Calculated properties

Ta2CrS6 [P-31m]
functional: HSE06+D3(BJ)
electronic density of states near the Fermi level (within about 0.2 eV): 0.162 states/eV per atom
degree of spin polarisation around EF: -97.45 %
maximum spin magnetic moment on a single atom: 2.791 μ_B